Calculated properties

reaction Ti(N(CH3)2)2Cl2* → Ti(CH3NCH2)(N(CH3)2)Cl2* + H* on Al-terminated Al3Ti(110) by r²SCAN+rVV10//rev-vdW-DF2 (remark: this method puts whole depositions too far uphill) → surface reaction energy ΔE, each adsorbate in its own cell 0.53 eV
reaction Cu(dmap)2* → Cu(dmap)* + dmap* on Al-terminated θ-CuAl2(001), dmap: 1-dimethylamino-2-propoxide by harmonic transition-state theory on r²SCAN+rVV10//rev-vdW-DF2 (remark: the same calculation in rev-vdW-DF2 missed its lab check on barriers; the saddle has no imaginary mode on a rigid slab) → log10 k_f(200 °C) in s⁻¹ 12.6, log10 k_f(300 °C) in s⁻¹ 12.6, log10 k_f(400 °C) in s⁻¹ 12.5, log₁₀(k_−1/s⁻¹), reverse step, per site with θ = 1 for each reacting adsorbate, T = 300 °C -1.1, base-10 logarithm of the reactive sticking coefficient at 300 °C 0.0
the gas-phase dissociation SeO2Br2⁻ → SeO2Br + Br⁻ by ωB97M-V//ωB97X-D3(BJ) (remark: not checked against measurements) → dissociation energy at 0 K 1.93 eV
the gas-phase reaction Ru(EtCp)2 → Ru(EtCp) + EtCp by a collision-limit estimate on PBE0-D3(BJ) (remark: not checked against measurements) → common logarithm of an upper bound on the high-pressure-limit rate constant in s⁻¹ at 200 °C -40.7, common logarithm of an upper bound on the high-pressure-limit rate constant in s⁻¹ at 300 °C -29.7, common logarithm of an upper bound on the high-pressure-limit rate constant in s⁻¹ at 400 °C -22.0
defective α-AlF3(01-12) surface with one AlF3 added as an ad-unit, ligand transfer F* + BCl3 → Cl* + BFCl2, which hands Cl to the added Al atom (originally bonded to 5 F), 1.92 nm² cell by HSE06-D3(BJ)//r²SCAN+rVV10 (remark: not checked against measurements) → initial-state adsorption energy E_ads (negative values indicate binding) -0.97 eV, ΔE_r from isolated reactants to desorbed products -0.32 eV, ΔE from separated reactants to adsorbed products, prior to desorption -0.71 eV, E_des(product) 0.39 eV
gaseous GaMe2(dmae), name: (2-dimethylaminoethoxo)dimethylgallium by ωB97X-D3(BJ) → smallest C–Ga–O bond angle 113 degrees, max. bond angle C-Ga-O 115 degrees, θ(N–Ga–O) 86 degrees
antipolar o-Hf0.5Zr0.5O2 (Pbca) with 6.25% of cation sites occupied by In and 6.25% by Ta, stress-free, one quasi-random Hf14Zr14In2Ta2O64 cell by r²SCAN+rVV10 (remark: not checked against measurements) → pseudocubic short-axis length 5.007 Å, pseudocubic lattice parameter b_pc, with a_pc ≤ b_pc ≤ c_pc 5.064 Å, maximum pseudocubic lattice parameter 5.233 Å
Mo(NH)(PF3)2* → Mo(PF3)2* + NH* on the Mo/N-terminated β-Mo2N(001) surface by harmonic transition-state theory on r²SCAN+rVV10//rev-vdW-DF2 (remark: the same calculation in rev-vdW-DF2 missed its lab check on barriers) → log10 k_f(200 °C) in s⁻¹ 8.1, log10 k_f(300 °C) in s⁻¹ 9.0, log10 k_f(400 °C) in s⁻¹ 9.6, log₁₀(k_−1/s⁻¹), reverse step, per site with θ = 1 for each reacting adsorbate, T = 300 °C 8.8